Simulation summary

Formula, Symmetry, Case, Functional, Result, observed
beta-NaFeO2-type LiGaS2, -, -, r²SCAN, density 2.91 g/cm³; energy above competing phases -103 meV/atom; cohesive energy 3.76 eV/atom, density 2.94 g/cm³ (calculated X-ray density)
spinel CdAl2O4, -, -, HSE06, calculated least direct gap 4.49 eV, -
Nb5N6, P63/mcm, interstitial Fe, r²SCAN, binding energy of one added Fe atom -1.57 eV; volume that one added Fe atom takes up 4.6 Å³; change of the cell's net moment with one Fe atom added 4.18 μB, -
Ta6MoFe, I4/mmm, -, r²SCAN, density 15.29 g/cm³; energy above competing phases 37 meV/atom; cohesive energy 7.31 eV/atom; states at Fermi level 0.69 per eV per atom, -
(301) Pt8Ge surface, #139, -, RPBE, adsorption energy of C by RPBE 2.01 eV, -
Hf6Zr3N, Cmc21, (130) surface, r2SCAN+rVV10, work function 3.22 eV, -
TiTe3, #11, -, vdW-DF3-opt2, density 6.70 g/cm³; energy above competing phases 23 meV/atom; states at Fermi level 0.39 per eV per atom, -
(102) ordered Mg0.5Zn0.5SiP2 surface, #82, -, r2SCAN+rVV10, surface energy 1.07 J/m², -
Zr2Cu, #140, -, r²SCAN, mean energy of a set of vacancies 1.49 eV, -
B2 IrAl, Pm-3m, (210) surface, r2SCAN+rVV10, surface energy 2.70 J/m², -
La5N4F, #71, -, r²SCAN, formation energy -1.86 eV per atom, -
AgGe3S8F48, #12, -, r2SCAN+rVV10, calculated band gap 0.79 eV, -